First-principles data

At the r²SCAN level, MnInSi (P2_1) shows an average volume per atom of 17.7 Å³ per atom.
According to a learned potential, on a structure that the potential relaxed and DFT didn't, K2Ba2GaGe2 (P4_2/mmc) has a mean atomic volume of the structure optimised with a machine-learned potential and not with DFT of 43.75 Å³ per atom, a formation energy from a machine-learning potential on its own relaxed structure without DFT relaxation of -0.270 eV atom⁻¹ and a machine-learned force field energy above the hull of competing phases (MLFF-optimised geometry, not optimised by DFT) of 185 meV/atom.
At the r²SCAN level, the (101) surface of Fe7Ge (I4/mmm) shows a surface energy σ of 2.13 J m⁻².
At the r2SCAN+U level, FeMoO4 (ferrous molybdate) (P2_1) shows a mass density of 5.52 g/cm^3. When FeMoO4 (β (MnMoO4 type, monoclinic), C2/m) is measured, the density is 4.368 g/cm³ (X-ray density).
At the r2SCAN+U+rVV10 level, NiCoSnO5 (P-1) (remark: the magnetic order is undecided) shows a maximum atomic magnetic moment μ_max of 2.89 μB and a magnetization of 0.38 T.
According to r²SCAN, PtSc2ZrO6 (Cmmm) has a calculated lowest direct bandgap of 1.36 eV.
At the PBEsol+DMFT at 600 K with a fixed double counting level, Hf3Ti2Co2Pd13 (P4/mmm) (double counting: fixed, bands: pbesol, kelvin: 600) shows a magnetic-ion share of the DMFT DOS at the gap edge where that share is smaller (0 if gapless or if a wide band sets the gap) of 0.00 %.
At the r²SCAN level, RaAg2Au4 (Pnnm) shows a mass density of 13.02 g/cm^3, an energy above the convex hull of competing phases of 31 meV/atom, an E_coh per atom of 3.32 eV atom⁻¹ and a density of states at the Fermi level of 0.29 per eV per atom.
According to r²SCAN, a Ti4CrMnInAl(11-20) slab (R3m) has an E_vac − E_F of 4.33 eV.
At the r²SCAN level, Ti4PbSiC2 (P-6m2) shows a shear modulus μ of 102.4 GPa and a Young's modulus (Y) of 250 GPa.
At the r²SCAN level, Ba3BiSnO4 (P-1) shows an E_form of -2.18 eV atom⁻¹.
At the r²SCAN level, Au2RuO5 (Pbam) shows a magnetic moment per atom of 0.00 μ_B/atom.
According to r2SCAN+rVV10, HfO(CO3) (P-1) has a calculated lowest direct bandgap of 3.28 eV.
According to r2SCAN+U, CuFeO3 (R-3) has a compression modulus of 207 GPa.
At the r²SCAN level, U2TiC2 (C2) shows an average volume per atom of 13.7 Å³ per atom.
According to PET-OMat, harmonic, on a structure that the potential relaxed and DFT didn't, Eu3Cu2Se4 (R-3m) has a lowest Γ-point optical phonon frequency from a machine-learned potential (negative if imaginary) of 18 1/cm, an ω_max(Γ) (MLIP, no LO-TO splitting) of 175 1/cm, a lowest phonon frequency at cell-doubling wavevectors from a machine-learning potential (negative if imaginary) of -15 1/cm, a MLIP minimum phonon frequency ω_min (negative if imaginary, otherwise 0) of -15 1/cm and a MLIP maximum phonon frequency of 175 1/cm.
At the the RPA on formation and cohesion (on r2SCAN's orbitals) level, Sc2VON2 (P3m1) shows a formation energy in the random phase approximation of -2.12 eV atom⁻¹.
At the r2SCAN+rVV10 level, MoAu3P2 (Pccm) shows a mass density of 11.48 g/cm^3, an energy above the convex hull of competing phases of 278 meV/atom, an E_coh per atom of 4.10 eV atom⁻¹ and a density of states at the Fermi level of 0.34 per eV per atom.
According to r²SCAN, the (010) facet of ZrTiO4 (zirconium titanate) (C2/c) has a surface energy σ of 0.76 J m⁻².
At the r2SCAN+rVV10 level, CoO(OH) (Pnma) shows an E_form of -1.30 eV atom⁻¹.
At the r²SCAN level, In2V3Mo6S18 (P-1) shows a magnetic moment per atom of 0.04 μ_B/atom.
According to G₀W₀@r2SCAN, before the exciton, MgCd3Te4 (P-43m) has a one-shot GW bandgap before subtracting the exciton binding energy of 2.32 eV.
At the r2SCAN0 level, Li3ScF6 (P-3c1) shows an average volume per atom of 10.2 Å³ per atom.
According to r²SCAN, FeSn4 (P4/mmm) has a maximum atomic magnetic moment μ_max of 2.73 μB, a magnetization of 0.00 T, a magnitude of the spin polarisation P at the Fermi energy of 0.00 % and an energy change from FM to the most stable non-FM ordering of -121 meV per magnetic atom.